## HfSiC2 (R3m)
GGA-PBEsol results
remark: without LO-TO splitting
highest Γ-point phonon frequency: 776 cm^-1